DFT results

With HSE06 with spin–orbit coupling, we obtain for conduction-band electrons in orthorhombic C<sub>6</sub>H<sub>12</sub>Cl<sub>2</sub>GeSe<sub>2</sub> (Cmc2<sub>1</sub>, No. 36) a max. power factor/τ (T = 300 K) of 12 ×10¹⁰ W/(m K² s), a max. power factor/τ (T = 600 K) of 24 ×10¹⁰ W/(m K² s) and a max. power factor/τ (T = 900 K) of 31 ×10¹⁰ W/(m K² s).

With HSE06 with spin–orbit coupling, we obtain for electrons in AuAsO3 (C2/m) a max. power factor/τ (T = 300 K) of 2.8 ×10¹⁰ W/(m K² s), a max. power factor/τ (T = 600 K) of 7.5 ×10¹⁰ W/(m K² s) and a max. power factor/τ (T = 900 K) of 14 ×10¹⁰ W/(m K² s).